Computed values

Within HISS, H interstitial near the amorphous La₂O₃/amorphous HfO₂ interface (host a-HfO₂, depth from interface 1: 5.2 Å, bonded neighbors: 1 O at q = +1, 3 Hf at q = -1) (remark: one site in one model; the H stays a proton, with its electrons on the stack's own atoms; the same calculation in HSE06 missed its lab check) is found to have an effective U for charge state 0 of -3.81 eV. Within rev-vdW-DF2, the reaction Ni(iPr-dad)2* → Ni(CH3CH(CH3)NCHCHNC(CH3)CH3)(iPr-dad)* + H* on Ni/Si-terminated NiSi(111) precovered with 3.9 Cl per nm² (1.54 nm² cell, iPr-dad: 1,4-diisopropyl-1,4-diazabutadiene) (remark: the layer rearranges into a higher form than its reference, and a lower one may exist; the search may have missed a lower arrangement of the layer) is found to have a C-H bond length in the transition state (breaking bond) of 1.61 angstrom, a magnitude of the imaginary frequency at the transition state in the rigid-slab approximation of 456 1/cm, a net charge on the adsorbate at the saddle point (Bader partitioning) of -0.37 e and a ZPE difference between transition state and initial state of -0.19 eV.